Calculated properties

the aqueous oxidation of the Si-H bond of Si(SiH3)2F-H (a cluster model of silicon) by H2O2 with NH3 (3 further explicit waters, etchant at 1 mol/L, its parts already together, multistep oxidation) was studied in ωB97M-V/C-PCM//B3LYP-D4 (remark: this method missed its lab check), where its free energy of the pre-reaction complex with respect to the isolated reactants at 25 °C equals 21.2 kJ mol⁻¹, its Gibbs free energy of the intermediate (adduct) relative to the separated reactants at 25 °C equals 5.8 kJ mol⁻¹ and its ΔG of the product complex vs. separated reactants (25 °C) equals -418.6 kJ mol⁻¹.
Within r²SCAN-D4/SMD//B3LYP-D4, the aqueous cleavage of the Si-N bond of Si(OH)3-NHSi(OH)3 (a cluster model of silicon nitride) by HO2⁻ (keeping its O-O bond) (3 further explicit waters, etchant at 1 mol/L, associative path) (remark: this method missed its lab check) is found to have a free energy of the pre-reaction complex with respect to the isolated reactants at 25 °C of -26.8 kJ mol⁻¹, a Gibbs free energy of the first transition state (Si-O bond formation) relative to the separated reactants at 25 °C of 14.0 kJ mol⁻¹, a ΔG of the first intermediate (adduct) vs. separated reactants at 25 °C of -1.7 kJ mol⁻¹, a Gibbs free energy of the second transition state (H transfer) relative to the separated reactants at 25 °C of 14.4 kJ mol⁻¹, a G(INT2, adduct) − G(separated reactants) at 25 °C of -13.2 kJ mol⁻¹ and a ΔG(TS3, Si–N cleavage) vs. separated reactants at 25 °C of -2.6 kJ mol⁻¹.
Within ωB97M-V/SMD//B3LYP-D4, the aqueous cleavage of the Ge-Si bond of GeH2(SiH3)-SiH3 (a cluster model of SiGe) by water (1 further explicit water, in pure water, direct path with no adduct) (remark: this method missed its lab check) is found to have a free energy of the pre-reaction complex with respect to the isolated reactants at 25 °C of 18.1 kJ mol⁻¹, a ΔG(separated reactants → TS, 25 °C) for concerted Ge–O formation, Ge–Si cleavage and H transfer of 207.6 kJ mol⁻¹ and a ΔG of the product complex vs. separated reactants (25 °C) of 26.7 kJ mol⁻¹.
Within LC-ωPBE-D3(BJ)/SMD//B3LYP-D4, Si–O bond cleavage in Si(OH)3-OH by F⁻ in aqueous solution (microsolvated by 6 extra waters, 1 mol/L etchant, associative route) (remark: this method missed its lab check) is found to have a free energy of the pre-reaction complex with respect to the isolated reactants at 25 °C of 6.7 kJ mol⁻¹, a Gibbs free energy of the first transition state (Si-F bond formation) relative to the separated reactants at 25 °C of 39.5 kJ mol⁻¹, a Gibbs free energy of the intermediate (adduct) relative to the separated reactants at 25 °C of 27.6 kJ mol⁻¹, a free energy at 25 °C of the transition state TS2 for Si–O cleavage with 2-fold H transfer relative to the reactants at infinite separation of 69.9 kJ mol⁻¹ and a ΔG of the product complex vs. separated reactants (25 °C) of 15.5 kJ mol⁻¹.
Within LC-ωPBE-D3(BJ)/SMD//B3LYP-D4, the aqueous cleavage of the Si-O bond of Si(OH)3-OSiH3 (a cluster model of SiO2) by H3PO4 (6 further explicit waters, etchant at 1 mol/L, associative path) (remark: this method missed its lab check) is found to have a free energy of the pre-reaction complex with respect to the isolated reactants at 25 °C of 20.9 kJ mol⁻¹, a Gibbs free energy of the first transition state (Si-O bond formation) relative to the separated reactants at 25 °C of 61.5 kJ mol⁻¹, a ΔG of the first intermediate (adduct) vs. separated reactants at 25 °C of 53.3 kJ mol⁻¹, a ΔG(TS3, Si–O cleavage) vs. separated reactants at 25 °C of 70.9 kJ mol⁻¹ and a ΔG of the product complex vs. separated reactants (25 °C) of 35.0 kJ mol⁻¹.
the rupture of the Si–N linkage of Si(OH)3–NH2 (a molecular model of silicon nitride) on reaction with the F⁻ ion in water (microsolvated by 6 extra waters, 1 mol/L etchant, associative route) was studied in LC-ωPBE-D3(BJ)/SMD//B3LYP-D4 (remark: this method missed its lab check), where its free energy of the pre-reaction complex with respect to the isolated reactants at 25 °C equals 12.2 kJ mol⁻¹, its Gibbs free energy of the first transition state (Si-F bond formation) relative to the separated reactants at 25 °C equals 39.0 kJ mol⁻¹, its Gibbs free energy of the intermediate (adduct) relative to the separated reactants at 25 °C equals 4.5 kJ mol⁻¹, its G(TS2) − G(separated reactants) for the Si–N bond-breaking step at 25 °C equals 11.4 kJ mol⁻¹ and its ΔG of the product complex vs. separated reactants (25 °C) equals -27.0 kJ mol⁻¹.
Within ωB97M-V/C-PCM//B3LYP-D4, the aqueous cleavage of the Si-Sb bond of SiF3-SbH2 (a cluster model of antimony-doped silicon) by water (associative mechanism, in pure water, 3 extra water molecules treated explicitly) (remark: this method missed its lab check) is found to have a free energy of the pre-reaction complex with respect to the isolated reactants at 25 °C of 28.2 kJ mol⁻¹, a Gibbs energy of activation for TS1 measured from the separated reactants (Si-O formation and H transfer, 25 °C) of 55.3 kJ mol⁻¹, a ΔG of the first intermediate (adduct) vs. separated reactants at 25 °C of 24.3 kJ mol⁻¹, a G(TS2) − G(separated reactants) for the Si–Sb bond-breaking step at 25 °C of 56.3 kJ mol⁻¹, a second-intermediate free energy referenced to the free reactants (bond broken, entering group bonded to the centre, 25 °C) of 43.8 kJ mol⁻¹ and a ΔG‡ of TS3 (step with 3 H transfers) with respect to the separated reactants at 25 °C of 50.3 kJ mol⁻¹.
the aqueous oxidation of the Ga-As bond of Ga(OH)2(H2O)-AsH2 (a cluster model of GaAs) by Cl2 (3 further explicit waters, etchant at 1 mol/L, multistep oxidation) was studied in ωB97M-V/SMD//B3LYP-D4 (remark: this method missed its lab check; includes the metal's uptake of water; the metal may hold too few waters), where its free energy of the pre-reaction complex with respect to the isolated reactants at 25 °C equals 9.3 kJ mol⁻¹, its Gibbs energy of the intermediate relative to the separated reactants (with the bond whole and no new group other than water on the metal after the oxidant has split, 25 °C) equals -197.2 kJ/mol, its ΔG of TS2 relative to the separated reactants (Ga–Cl formation and Ga–As cleavage, 25 °C) equals -193.3 kJ mol⁻¹ and its ΔG of the product complex vs. separated reactants (25 °C) equals -302.2 kJ mol⁻¹.
Within r²SCAN-D4/SMD//B3LYP-D4, the aqueous cleavage of the Si-N bond of SiCl(OH)2-NHSiH3 (a cluster model of nitride with leftover Cl) by F⁻ with NH4⁺ (3 further explicit waters, etchant at 1 mol/L, its parts already together, associative path) (remark: this method missed its lab check) is found to have a free energy of the pre-reaction complex with respect to the isolated reactants at 25 °C of -0.1 kJ mol⁻¹, a Gibbs free energy of the first transition state (Si-F bond formation) relative to the separated reactants at 25 °C of 27.9 kJ mol⁻¹, a ΔG of the first intermediate (adduct) vs. separated reactants at 25 °C of -10.1 kJ mol⁻¹, a Gibbs free energy of the second transition state (H transfer) relative to the separated reactants at 25 °C of 38.0 kJ mol⁻¹, a G(INT2, adduct) − G(separated reactants) at 25 °C of 7.9 kJ mol⁻¹ and a ΔG(TS3, H transfer) vs. separated reactants at 25 °C of 8.6 kJ mol⁻¹.
H2O2/NH3 oxidation of the Ge-H bond in the germanium cluster model Ge(GeH3)3-H, in water (3 extra waters included explicitly, relative to the preassociated etchant at 1 M, single-step oxidation path) was studied in LC-ωPBE-D3(BJ)/SMD//B3LYP-D4 (remark: this method missed its lab check), where its free energy of the pre-reaction complex with respect to the isolated reactants at 25 °C equals 20.9 kJ mol⁻¹, its relative Gibbs energy of the TS referenced to separated reactants (Ge-O forms, H-O forms, Ge-H breaks, O-O breaks, H transfers, 25 °C) equals 165.1 kJ mol⁻¹ and its ΔG of the product complex vs. separated reactants (25 °C) equals -332.2 kJ mol⁻¹.
the aqueous oxidation of the Si-B bond of Si(OH)3-BH3⁻ (a cluster model of boron-doped silicon) by HO2⁻ (3 further explicit waters, etchant at 1 mol/L, one-step oxidation) was studied in ωB97M-V/C-PCM//B3LYP-D4 (remark: this method missed its lab check; continuum solvation is poor at so high a charge), where its free energy of the pre-reaction complex with respect to the isolated reactants at 25 °C equals 11.1 kJ mol⁻¹, its Gibbs energy of the transition state relative to the separated reactants (Si-O forms, B-O forms, Si-B breaks, O-O breaks and H transfer, 25 °C) equals 87.9 kJ mol⁻¹ and its ΔG of the product complex vs. separated reactants (25 °C) equals -487.3 kJ mol⁻¹.
Within DLPNO-CCSD(T)/CBS//B3LYP-D4 plus ωB97M-V/SMD solvation, the Si–B scission in SiH2(OH)–BH3⁻ by NH2O⁻ in aqueous solution (cluster model for boron-doped Si) (explicit solvation by 3 extra waters, 1 molar etchant, direct channel, not via an adduct) (remark: this method missed its lab check; continuum solvation is poor at so high a charge) is found to have a free energy of the pre-reaction complex with respect to the isolated reactants at 25 °C of 15.0 kJ mol⁻¹, a Gibbs free energy of the first transition state (H transfer) relative to the separated reactants at 25 °C of 128.4 kJ mol⁻¹, a Gibbs free energy of the intermediate (bond intact) relative to the separated reactants at 25 °C of 65.8 kJ mol⁻¹, a ΔG of TS2 relative to the separated reactants (Si–O formation and Si–B cleavage, 25 °C) of 72.1 kJ mol⁻¹ and a ΔG of the product complex vs. separated reactants (25 °C) of -92.8 kJ mol⁻¹.
Within r²SCAN-D4/SMD//B3LYP-D4, the aqueous cleavage of the Hf-O bond of Hf(OH)3-OHf(OH)3 (a cluster model of HfO2) by H2O2 (keeping its O-O bond) (3 further explicit waters, etchant at 1 mol/L, a path on which the metal first binds the new group) (remark: this method missed its lab check; includes the metal's uptake of water; the metal may hold too few waters; forms with a further bridge, which can be much lower, were left out) is found to have a free energy of the pre-reaction complex with respect to the isolated reactants at 25 °C of -81.8 kJ mol⁻¹, a Gibbs free energy of the first transition state (Hf-O bond formation) relative to the separated reactants at 25 °C of -75.3 kJ mol⁻¹, a Gibbs energy change at 25 °C from the separated reactants to the first intermediate (bond uncleaved, metal bearing a new group other than water) of -97.4 kJ mol⁻¹, a ΔG(separated reactants → Int2) at 25 °C, with the bond still intact and a new ligand other than water on the metal of -121.8 kJ mol⁻¹, a G_rel of intermediate 3 (bond intact, new non-H2O ligand on metal, zero at separated reactants, 25 °C) of -121.2 kJ mol⁻¹ and a relative Gibbs energy of TS4 (Hf-O bond breaking, 25 °C, separated reactants set to zero) of -71.4 kJ mol⁻¹.
Within ωB97M-V/SMD//B3LYP-D4, the aqueous cleavage of the Si-N bond of Si(OH)3-NH2 (a cluster model of silicon nitride) by H2SO4 (3 further explicit waters, etchant at 1 mol/L, its parts already together, associative path) (remark: this method missed its lab check) is found to have a free energy of the pre-reaction complex with respect to the isolated reactants at 25 °C of -23.5 kJ mol⁻¹.
the Hf-O cleavage reaction in the wet etch of Hf silicate by aqueous HF2⁻ (model cluster Hf(OSiH3)2(OH)-OSiH3) (3 added explicit waters, c(etchant) = 1 mol/L, via initial addition of the new group to the metal) was studied in ωB97M-V/SMD//B3LYP-D4 (remark: this method missed its lab check; includes the metal's uptake of water; the metal may hold too few waters; forms with a further bridge, which can be much lower, were left out), where its free energy of the pre-reaction complex with respect to the isolated reactants at 25 °C equals -50.6 kJ mol⁻¹, its Gibbs free energy of the first transition state (Hf-F bond formation) relative to the separated reactants at 25 °C equals -8.0 kJ mol⁻¹, its Gibbs energy change at 25 °C from the separated reactants to the first intermediate (bond uncleaved, metal bearing a new group other than water) equals -82.5 kJ mol⁻¹, its Gibbs free energy of TS2 (Hf–F bond formation) relative to the separated reactants at 25 °C equals -51.2 kJ mol⁻¹, its ΔG(separated reactants → Int2) at 25 °C, with the bond still intact and a new ligand other than water on the metal equals -114.1 kJ mol⁻¹ and its ΔG(TS3, H transfer) vs. separated reactants at 25 °C equals -85.1 kJ mol⁻¹.
Within r²SCAN-D4/SMD//B3LYP-D4, H3O⁺-promoted acid hydrolysis of the Si-F bond of the halogen-etched Si model cluster Si(SiH3)3-F in water (microsolvated by 4 extra waters, 1 mol/L etchant, associative route) (remark: this method missed its lab check; probably too high, as the hydronium must stay beside the bond) is found to have a free energy of the pre-reaction complex with respect to the isolated reactants at 25 °C of 30.5 kJ mol⁻¹, a Gibbs free energy of the intermediate (adduct) relative to the separated reactants at 25 °C of 72.1 kJ mol⁻¹ and a ΔG of the product complex vs. separated reactants (25 °C) of 41.5 kJ mol⁻¹.
the aqueous reaction Si(NH2)(OH)2-N(SiH3)2 + H3PO4 + H3O⁺ (Si–N cleavage, silicon nitride cluster model) (explicit solvation by 3 extra waters, 1 molar etchant in preassociated form, associative channel) was studied in PBE0-D3(BJ)/SMD//B3LYP-D4 (remark: this method missed its lab check), where its free energy of the pre-reaction complex with respect to the isolated reactants at 25 °C equals -20.4 kJ mol⁻¹, its Gibbs free energy of the first transition state (Si-O bond formation) relative to the separated reactants at 25 °C equals -1.2 kJ mol⁻¹, its ΔG of the first intermediate (adduct) vs. separated reactants at 25 °C equals -25.6 kJ mol⁻¹, its Gibbs free energy change from the isolated reactants to the second transition state (involving 2 H transfers) at 25 °C equals 10.9 kJ mol⁻¹, its G(INT2, adduct) − G(separated reactants) at 25 °C equals -22.3 kJ mol⁻¹ and its ΔG(TS3, Si–N cleavage) vs. separated reactants at 25 °C equals -12.0 kJ mol⁻¹.
water attack on the SiN_x model cluster Si(NH2)2(OH)-NHSiH3 in the aqueous phase with rupture of the Si–N bond (cluster-continuum, 1 added explicit waters, pure H2O, addition–elimination via an adduct) was studied in DLPNO-CCSD(T)/CBS//B3LYP-D4 plus ωB97M-V/SMD solvation (remark: this method missed its lab check), where its free energy of the pre-reaction complex with respect to the isolated reactants at 25 °C equals 15.6 kJ mol⁻¹, its ΔG‡(TS1) relative to separated reactants (Si–O formation + 2 H transfers, 25 °C) equals 82.9 kJ mol⁻¹, its ΔG of the first intermediate (adduct) vs. separated reactants at 25 °C equals -2.9 kJ mol⁻¹, its G(INT2, adduct) − G(separated reactants) at 25 °C equals 52.7 kJ mol⁻¹, its Gibbs energy ΔG at 25 °C of the third intermediate (an adduct) referenced to infinitely separated reactants equals 37.3 kJ mol⁻¹ and its relative Gibbs energy of TS4 (Si-N bond breaking, 25 °C, separated reactants set to zero) equals 41.2 kJ mol⁻¹.
Within ωB97M-V/C-PCM//B3LYP-D4, the Ge–Si oxidation reaction between HO2⁻ and the Ge(SiH3)F2–SiH3 molecular cluster model of SiGe in aqueous solution (3 additional explicit water molecules, 1 M etchant, stepwise oxidation) (remark: this method missed its lab check) is found to have a free energy of the pre-reaction complex with respect to the isolated reactants at 25 °C of 1.7 kJ mol⁻¹, a ΔG of the first intermediate (adduct) vs. separated reactants at 25 °C of -3.2 kJ mol⁻¹, a Gibbs energy of the second transition state relative to the separated reactants (Si-O forms and Ge-O breaks, 25 °C) of 5.5 kJ/mol, a Gibbs energy of the second intermediate relative to the separated reactants, with the bond intact, 25 °C of -13.8 kJ mol⁻¹, a ΔG_rel(INT3) vs. separated reactants, bond broken with nothing in its place, 25 °C of -63.7 kJ mol⁻¹ and a Gibbs energy of the fourth transition state relative to the separated reactants (Ge-O forms and O-O breaks, 25 °C) of -17.3 kJ/mol.
the cleavage of the Ge–O bond by H3PO4 in water for the Ge(OH)3-OGe(OH)3 cluster model of GeO2 (microsolvated by 4 extra waters, 1 mol/L etchant, associative route) was studied in LC-ωPBE-D3(BJ)/SMD//B3LYP-D4 (remark: this method missed its lab check), where its free energy of the pre-reaction complex with respect to the isolated reactants at 25 °C equals 8.7 kJ mol⁻¹, its Gibbs free energy of the first transition state (Ge-O bond formation) relative to the separated reactants at 25 °C equals 35.5 kJ mol⁻¹, its ΔG of the first intermediate (adduct) vs. separated reactants at 25 °C equals 21.0 kJ mol⁻¹, its Gibbs free energy of the second transition state (H transfer) relative to the separated reactants at 25 °C equals 29.5 kJ mol⁻¹, its G(INT2, adduct) − G(separated reactants) at 25 °C equals 26.8 kJ mol⁻¹ and its ΔG(TS3, Ge–O cleavage) vs. separated reactants at 25 °C equals 30.7 kJ mol⁻¹.
Al–As bond oxidation in AlCl2(H2O)-AsH2 (AlAs cluster model) by aqueous H2O2 (3 additional explicit water molecules, 1 M etchant, stepwise oxidation) was studied in ωB97M-V/C-PCM//B3LYP-D4 (remark: this method missed its lab check; includes the metal's uptake of water; the metal may hold too few waters), where its free energy of the pre-reaction complex with respect to the isolated reactants at 25 °C equals -2.3 kJ mol⁻¹, its Gibbs free energy of the first transition state (H transfer) relative to the separated reactants at 25 °C equals 48.1 kJ mol⁻¹, its ΔG_rel of the first intermediate vs. separated reactants, bond still intact, metal without any new group except water, 25 °C equals -67.6 kJ mol⁻¹, its Gibbs free energy of TS2 (Al–O bond formation) relative to the separated reactants at 25 °C equals -13.5 kJ mol⁻¹, its ΔG(separated reactants → Int2) at 25 °C, with the bond still intact and a new ligand other than water on the metal equals -51.6 kJ mol⁻¹ and its ΔG‡ of TS3 (step with 2 H transfers) with respect to the separated reactants at 25 °C equals -22.7 kJ mol⁻¹.
Within r²SCAN-D4/SMD//B3LYP-D4, the aqueous cleavage of the Ge-Ge bond of GeH2(GeH3)-GeH3 (a cluster model of germanium) by HF (1 further explicit water, etchant at 1 mol/L, direct path with no adduct) (remark: this method missed its lab check) is found to have a free energy of the pre-reaction complex with respect to the isolated reactants at 25 °C of 24.9 kJ mol⁻¹, a Gibbs free energy of the TS relative to separated reactants, Ge-F formation with Ge-Ge cleavage and H transfer, at 25 °C of 189.5 kJ mol⁻¹ and a ΔG of the product complex vs. separated reactants (25 °C) of 30.7 kJ mol⁻¹.
the H3PO4-aided aqueous reaction of water with the SiBN model cluster SiF3-NHBH2 that breaks the Si–N bond (microsolvated by 3 extra waters, 1 mol/L etchant, associative route) was studied in LC-ωPBE-D3(BJ)/SMD//B3LYP-D4 (remark: this method missed its lab check), where its free energy of the pre-reaction complex with respect to the isolated reactants at 25 °C equals 26.4 kJ mol⁻¹, its ΔG of the first intermediate (adduct) vs. separated reactants at 25 °C equals 15.5 kJ mol⁻¹, its Gibbs free energy of the second transition state (H transfer) relative to the separated reactants at 25 °C equals 18.7 kJ mol⁻¹, its G(INT2, adduct) − G(separated reactants) at 25 °C equals 9.9 kJ mol⁻¹, its ΔG(TS3, H transfer) vs. separated reactants at 25 °C equals 58.9 kJ mol⁻¹ and its Gibbs energy ΔG at 25 °C of the third intermediate (an adduct) referenced to infinitely separated reactants equals 23.2 kJ mol⁻¹.
the aqueous In(OH)F(H2O)-NHIn(OH)2(H2O) + F⁻ reaction (In–N cleavage, InN cluster model) (3 added explicit waters, c(etchant) = 1 mol/L, via initial addition of the new group to the metal) was studied in LC-ωPBE-D3(BJ)/SMD//B3LYP-D4 (remark: this method missed its lab check; includes the metal's uptake of water; the metal may hold too few waters; forms with a further bridge, which can be much lower, were left out), where its free energy of the pre-reaction complex with respect to the isolated reactants at 25 °C equals -12.7 kJ mol⁻¹, its ΔG(TS1) vs. separated reactants (In-F forms, In-O breaks, 25 °C) equals 18.8 kJ mol⁻¹, its Gibbs free energy change from the separated reactants to the bond-intact intermediate bearing a new non-water ligand on the metal center at 25 °C equals -14.9 kJ mol⁻¹ and its ΔG of the product complex vs. separated reactants (25 °C) equals -31.0 kJ mol⁻¹.
aqueous-phase Si–N bond scission by HF + H3O⁺ in the SiCN model cluster SiF3-NHSi(CH3)3 (explicit solvation by 3 extra waters, 1 molar etchant in preassociated form, associative channel) was studied in PBE0-D3(BJ)/SMD//B3LYP-D4 (remark: this method missed its lab check), where its free energy of the pre-reaction complex with respect to the isolated reactants at 25 °C equals 30.0 kJ mol⁻¹, its Gibbs free energy of the intermediate (adduct) relative to the separated reactants at 25 °C equals -30.3 kJ mol⁻¹, its G(TS2) − G(separated reactants) for the Si–N bond-breaking step at 25 °C equals 30.5 kJ mol⁻¹ and its ΔG of the product complex vs. separated reactants (25 °C) equals -73.8 kJ mol⁻¹.
Within ωB97M-V/C-PCM//B3LYP-D4, Sn–O bond scission in Sn(OH)-OSnOH, a molecular model of SnO, via acidic hydrolysis with H3O⁺ in water (3 extra explicit H2O, [etchant] = 1 M, hydrolysis pathway) (remark: this method missed its lab check; includes the metal's uptake of water; the metal may hold too few waters; forms with a further bridge, which can be much lower, were left out) is found to have a free energy of the pre-reaction complex with respect to the isolated reactants at 25 °C of -125.0 kJ mol⁻¹ and a ΔG of the product complex vs. separated reactants (25 °C) of -108.6 kJ mol⁻¹.
Within ωB97M-V/SMD//B3LYP-D4, Si–Si bond cleavage by water in the Si cluster model Si(SiH3)(OH)2-SiH3 in the aqueous phase (direct mechanism in pure water, no adduct, 4 extra explicit H2O) (remark: this method missed its lab check) is found to have a free energy of the pre-reaction complex with respect to the isolated reactants at 25 °C of 13.1 kJ mol⁻¹, a G_TS1 − ΣG(isolated reactants) at 25 °C (forming Si–O and breaking Si–Si with H transfer) of 88.2 kJ mol⁻¹, a Gibbs free energy change from the separated reactants to the bond-cleaved intermediate bearing a new group on the central atom at 25 °C of 70.6 kJ mol⁻¹ and a ΔG of the product complex vs. separated reactants (25 °C) of -95.8 kJ mol⁻¹.
the aqueous cleavage of the Ge-Ge bond of GeH(GeH3)2-GeH3 (a cluster model of germanium) by NH2O⁻ (3 further explicit waters, etchant at 1 mol/L, direct path with no adduct) was studied in ωB97M-V/SMD//B3LYP-D4 (remark: this method missed its lab check), where its free energy of the pre-reaction complex with respect to the isolated reactants at 25 °C equals 24.6 kJ mol⁻¹, its Gibbs free energy change from the separated reactants to the bond-cleaved intermediate bearing a new group on the central atom at 25 °C equals 77.8 kJ mol⁻¹, its Gibbs free energy of the second transition state (H transfer) relative to the separated reactants at 25 °C equals 125.3 kJ mol⁻¹ and its ΔG of the product complex vs. separated reactants (25 °C) equals 43.6 kJ mol⁻¹.
the aqueous cleavage of the Si-O bond of Si(CH3)2(OH)-OSiH3 (a cluster model of a low-k organosilicate) by H2F3⁻ (3 further explicit waters, etchant at 1 mol/L, associative path) was studied in PBE0-D3(BJ)/SMD//B3LYP-D4 (remark: this method missed its lab check), where its free energy of the pre-reaction complex with respect to the isolated reactants at 25 °C equals 18.5 kJ mol⁻¹, its Gibbs free energy of the first transition state (Si-F bond formation) relative to the separated reactants at 25 °C equals 78.0 kJ mol⁻¹, its Gibbs free energy of the intermediate (adduct) relative to the separated reactants at 25 °C equals 68.0 kJ mol⁻¹, its Gibbs free energy ΔG at 25 °C of the second transition state, in which the Si–O bond breaks and H is transferred, referenced to infinitely separated reactants equals 72.0 kJ mol⁻¹ and its ΔG of the product complex vs. separated reactants (25 °C) equals 15.1 kJ mol⁻¹.
Within LC-ωPBE-D3(BJ)/SMD//B3LYP-D4, the attack of aqueous F⁻, accompanied by NH4⁺, on SiO2 (modeled by the Si(OSiH3)(OH)F-OSiH3 cluster) with rupture of the Si–O bond (explicit solvation by 3 extra waters, 1 molar etchant in preassociated form, associative channel) (remark: this method missed its lab check) is found to have a free energy of the pre-reaction complex with respect to the isolated reactants at 25 °C of 16.9 kJ mol⁻¹, a ΔG of the first intermediate (adduct) vs. separated reactants at 25 °C of 7.7 kJ mol⁻¹, a G(INT2, adduct) − G(separated reactants) at 25 °C of 70.5 kJ mol⁻¹, a ΔG(TS3, Si–O cleavage) vs. separated reactants at 25 °C of 74.2 kJ mol⁻¹ and a ΔG of the product complex vs. separated reactants (25 °C) of 15.4 kJ mol⁻¹.
Within PBE0-D3(BJ)/SMD//B3LYP-D4, Si–Ge bond cleavage in Si(OH)3-Ge(GeH3)3 (a cluster model of SiGe) by HF2⁻ in aqueous solution (microsolvated by 3 extra waters, 1 mol/L etchant, associative route) (remark: this method missed its lab check) is found to have a free energy of the pre-reaction complex with respect to the isolated reactants at 25 °C of -2.0 kJ mol⁻¹, a Gibbs free energy of the first transition state (Si-F bond formation) relative to the separated reactants at 25 °C of 55.4 kJ mol⁻¹, a ΔG of the first intermediate (adduct) vs. separated reactants at 25 °C of 28.9 kJ mol⁻¹, a G(TS2) − G(separated reactants) for the Si–Ge bond-breaking step at 25 °C of 29.1 kJ mol⁻¹, a second-intermediate free energy referenced to the free reactants (bond broken, entering group bonded to the centre, 25 °C) of -9.7 kJ mol⁻¹ and a ΔG‡ of TS3 (step with 3 H transfers) with respect to the separated reactants at 25 °C of 17.3 kJ mol⁻¹.
Si-N cleavage by aqueous HO2⁻ (O-O bond preserved) in a Si(CH3)2(NH2)-NHSiH3 cluster representing SiCN (microsolvated by 3 extra waters, 1 mol/L etchant, associative route) was studied in r²SCAN-D4/SMD//B3LYP-D4 (remark: this method missed its lab check), where its free energy of the pre-reaction complex with respect to the isolated reactants at 25 °C equals 6.6 kJ mol⁻¹, its Gibbs free energy of the first transition state (Si-O bond formation) relative to the separated reactants at 25 °C equals 61.2 kJ mol⁻¹, its Gibbs free energy of the intermediate (adduct) relative to the separated reactants at 25 °C equals 48.1 kJ mol⁻¹, its Gibbs free energy ΔG at 25 °C of the second transition state, in which the Si–N bond breaks and H is transferred, referenced to infinitely separated reactants equals 66.0 kJ mol⁻¹ and its ΔG of the product complex vs. separated reactants (25 °C) equals -8.9 kJ mol⁻¹.